With HSE06, we obtain for a Ti interstitial (Ti_i) in monoclinic hafnium oxide (space group P2_1/c) (spin-polarized, total moment 1 μB at charge state +3 and 0 μB at charge state +2) (remark: the spin is unsure; the host also self-traps holes; such values missed their lab check) a PL FWHM (0 K, hole capture, initial charge +2) of 0.46 eV.